{"compound": "Sr2PdSn3", "space_group": "Fmmm, no. 69", "system": "palladium-site platinum (PtPd), 1-in-4 replacement", "method": "vdW-DF-cx", "remark": "doubtful: it includes the strain energy of another functional's geometry", "substitution energy [eV]": -0.13}
{"compound": "Hf4InN3", "space_group": "P6_3/mmc, no. 194", "system": "nitrogen-site oxygen (ON) (site 2 of 2), 1-in-18 replacement", "method": "SevenNet-l3i5 (machine-learned potential)", "substitution energy [eV]": -1.10}
{"compound": "Mg6LaCu2", "space_group": "P4/mmm, no. 123", "method": "r²SCAN+rVV10", "remark": "doubtful: the k-mesh, or the interpolation on it, may be too coarse", "density of states within about 0.4 eV of the Fermi level [states/eV per atom]": 0.530}
{"compound": "AlGaS2Te", "space_group": "Cm, no. 8", "method": "HSE", "volume [Å³/atom]": 25.1}
{"compound": "(1 1 0)-oriented Si surface", "space_group": "P2_1/m, no. 11", "system": "H-terminated 9.7 Å slab", "method": "WC", "ionization energy [eV]": 4.71}
{"compound": "Rb2MnHgCl6", "space_group": "Fm-3m, no. 225", "method": "GGA-PBEsol", "remark": "not the ground state", "Poisson's ratio (Hill average)": 0.372, "longitudinal speed of sound in a polycrystal [km/s]": 3.523, "transverse speed of sound in a polycrystal [km/s]": 1.593, "elastic Debye temperature [K]": 179.1}
{"compound": "LuGe2TaO8", "space_group": "I-4, no. 82", "system": "neutral germanium monovacancy (VGe) (site 1 of 2), 24-atom simulation cell", "method": "GGA-PBEsol", "remark": "doubtful", "calculated widest gap near the Fermi level [eV]": 2.933}
{"compound": "Sc2HfSiO7", "space_group": "Cm, no. 8", "system": "neutral hafnium monovacancy (VHf), 44-atom simulation cell", "method": "DD-RSH-CAM", "calculated gap between filled and empty levels [eV]": 4.997, "net spin moment of the cell [μB]": 4, "largest spin moment on one atom [μB]": 0.883}
{"compound": "Y3Zn4Ga4", "space_group": "C2/m", "system": "neutral Zn vacancy, 33-atom cell", "method": "SOGGA", "density of states within about 0.4 eV of the Fermi level [states/eV per atom]": 0.376}
{"compound": "ZrSn3S5Se3", "space_group": "P3m1", "system": "neutral Se-on-Sn antisite (site 3 of 3), 36-atom cell", "method": "DD-r²SCANH", "calculated widest gap near the Fermi level [eV]": 1.817, "calculated gap between filled and empty levels [eV]": 1.817}
{"compound": "Ag2Al2S3Se", "space_group": "C2", "method": "HSE", "calculated widest gap near the Fermi level [eV]": 2.944, "calculated gap between filled and empty levels [eV]": 2.944}
{"compound": "Be3HgTe4", "space_group": "P-43m", "method": "HSE", "hole mass (harmonic mean over directions) [m_e]": 0.275, "shear modulus (Hill average) [GPa]": 30.76, "Young's modulus (Hill average) [GPa]": 77.82, "elastic constant C11 [GPa]": 85.65, "elastic constant C12 [GPa]": 39.96, "elastic constant C44 [GPa]": 37.53}